Formula & System & Method & Remark & Result \\
\hline
the reaction Ru(EtCp)2* → Ru(cyclo[C(CH2CH3)CCHCHCH])(EtCp)* + H* on Ru(10-15) precovered with 5.9 CO per nm² & 1.69 nm² cell & rev-vdW-DF2 & this method missed its lab check on clean surfaces' barriers; the barrier may be too low, as DFT didn't follow the whole path; any barrier to entering the layer is left out & energy of the transition state relative to the gas-phase reactant -2.75 eV \\
surface reaction MoO$_{2}$I$_{2}$_ads → MoO$_{2}$I_ads + I_ads on Mo(321) with 12.6 × 10¹⁴ cm⁻² of preadsorbed NH & periodic surface cell of 1.11 square nanometres & optB88-vdW//rev-vdW-DF2 & the same calculation in rev-vdW-DF2 missed its lab check on clean surfaces' barriers & energy of the transition state relative to the gas-phase reactant -3.72 eV; energy of the transition state less that on the clean surface, both relative to the gas 2.97 eV \\
surface reaction CH$_{3}$CH$_{2}$I_ads → C$_{2}$H$_{5}$_ads + I_ads on Ir(111) with 7.8 × 10¹⁴ cm⁻² of preadsorbed CO & periodic surface cell of 1.03 square nanometres & RPBE//rev-vdW-DF2 & the barrier may be too high, as the path starts above the reactants' lowest state; the layer rearranges into a higher form than its reference, and a lower one may exist; any barrier to entering the layer is left out; further bonds break past the saddle & energy of the transition state relative to the gas-phase reactant 2.02 eV \\
the reaction CH3OH* → CH2OH* + H* on Rh(111) precovered with 1.9 (Cp) per nm² & 1.57 nm² cell & RPBE//rev-vdW-DF2 & any barrier to entering the layer is left out & energy of the transition state relative to the gas-phase reactant 0.98 eV \\
the reaction Ru(chd)(CO)3* → Ru(cyclo[CH2CHCHCHCHCH])(CO)3* + H* on Al-terminated RuAl(100) precovered with 22.3 Ru per nm² & 1.61 nm² cell, chd: 1,3-cyclohexadiene & optB88-vdW//rev-vdW-DF2 & the same calculation in rev-vdW-DF2 missed its lab check on clean surfaces' barriers; the program warned about an electronic state; the layer rearranges into a higher form than its reference, and a lower one may exist; the search may have missed a lower arrangement of the layer; further bonds break past the saddle & energy of the transition state relative to the gas-phase reactant -4.78 eV \\